At the DFT-HSE06 level, boron substituting for carbon with added hydrogen close to the interface of SiO₂ with the (0001) and (000-1) faces of 4H-SiC (6.4 Å deep in 4H-SiC, interface 1, Si-face (0001) 4H-SiC/SiO₂) (remark: one site in one model; one charge is only metastable; this method missed its lab check) shows a 0/-1 trap level above the valence band edge of 4H-SiC of 3.49 eV.